We ran RPBE on r2SCAN geometries on Zr on Ru's site in RuTi (space group Pm-3m) (rich limits set by the pure elements or spontaneous vacancies, ignoring other compounds) (remark: not checked against measurements; may not be converged with the cell's size) and found that its solution energy (Ru-rich, Zr from bulk Zr) is 2.69 eV and its solution energy (Ti-rich, Zr from bulk Zr) is 1.21 eV.